{"formula": "Cu3Si", "sg": "P63/mmc", "case": "interstitial O", "xc": "r2SCAN meta-GGA", "binding energy of a single interstitial O atom [eV]": 0.85, "V(host + one O atom) − V(host) [Å^3]": 12.4, "Δμ_tot of the cell upon incorporation of a single O atom [Bohr magnetons]": 0.00}